First-principles data

NiMnIn2O6 (P21/c), gap: G0W0, wavelength: 248, period: 100, width: 30, height: 150 / Meep, on r2SCAN+U with the gap of VASP's G0W0 from r2SCAN / WGP extinction ratio at λ = 248 nm 23.5 dB / transmittance of the wire-grid polarizer at 248 nm 49 %
Y3Sb2Te (Immm) / Meep, on r2SCAN+rVV10 / WGP extinction ratio at λ = 248 nm 32.8 dB / transmittance of the wire-grid polarizer at 248 nm 45 %